Q: What does r2SCAN give for CuWO4 (space group P-1)?
A: The cohesive energy with spin-orbit coupling is 5.55 eV/atom.

Task: estimate the r²SCAN+rVV10 result for BiTeS (space group C2/m, monoclinic).
Answer: states at the Fermi level per eV per atom of its element (Bi 6s) 0.003, states at the Fermi level per eV per atom of its element (Bi 6p) 0.010, states at the Fermi level per eV per atom of its element (Te 5s) 0.011, states at the Fermi level per eV per atom of its element (Te 5p) 0.094 and states at the Fermi level per eV per atom of its element (S 3p) 0.014

Q: What does r2SCAN give for the 119Sn Mössbauer spectrum of Ti8AuSn2 (space group C2/m)?
A: The isomer shift against CaSnO3 or SnO2 (Sn) is 1.60 mm/s, the quadrupole splitting (Sn) is -0.30 mm/s, the field gradient Vzz (Sn) is 3.36 ×10²¹ V/m² and the field gradient's asymmetry (Sn) is 0.72.

Q: What does r²SCAN+rVV10 give for RaAsF (space group Cmcm, orthorhombic)?
A: The interband ε2 (0.5 eV) is 2.9, the interband ε2 (0.75 eV) is 0.86, the interband ε2 (1 eV) is 0.37, the interband ε2 (1.25 eV) is 0.26, the interband ε2 (1.5 eV) is 0.27 and the interband ε2 (2 eV) is 0.22.

Q: What does r2SCAN give for Ag5Rh2F12 (space group C2/m, monoclinic)?
A: The largest spin moment within a sphere is 0.44 μB.

Q: What does r²SCAN+rVV10 give for KLa2CuS4 (space group Cmcm, orthorhombic)?
A: The mean Bader charge (K) is 0.84 e, the mean Bader charge (La) is 1.88 e, the mean Bader charge (Cu) is 0.44 e and the mean Bader charge (S) is -1.26 e.

Q: What does r2SCAN give for HfTaCu2Ge4 (space group P4mm, tetragonal)?
A: The quadrupole coupling size (Ta) is 677 MHz, the highest NQR line (Ta) is 145 MHz, the field gradient Vzz (Cu) is 1.91 ×10²¹ V/m², the field gradient's asymmetry (Cu) is 0.01, the quadrupole coupling size (Cu) is 10.2 MHz and the highest NQR line (Cu) is 5.09 MHz.

Task: estimate the r2SCAN result for ordered Hf0.5Zr0.5Pd (space group P4/mmm, tetragonal).
Answer: unscreened plasma energy of free electrons 6.41 eV, least unscreened plasma energy over polarisations 6.34 eV, lowest plasmon 11.61 eV, plasmonic quality −ε1/ε2 at 633 nm 1.1, sunlight absorbed by an opaque piece 33 % and daylight through a 10 nm film 52 %

Task: estimate the HSE06 result for CsB3H8 (space group Cmcm, orthorhombic).
Answer: calculated band gap 7.1 eV

Task: estimate the r²SCAN+rVV10 result for BTe3O3F15 (space group P63/m).
Answer: calculated least direct gap 4.98 eV and calculated band gap with spin-orbit coupling 4.97 eV

Task: estimate the r2SCAN result for YSc3Cu2 (space group Pmc21, orthorhombic).
Answer: mean Bader basin volume (Y) 19.1 Å³, mean Bader basin volume (Sc) 15.4 Å³ and mean Bader basin volume (Cu) 31.6 Å³

Q: What does r2SCAN give for NaGdTiO4 (space group Pbcm, orthorhombic)?
A: The mean Bader basin volume (Na) is 9.0 Å³, the mean Bader basin volume (Gd) is 14.2 Å³, the mean Bader basin volume (Ti) is 7.0 Å³ and the mean Bader basin volume (O) is 14.5 Å³.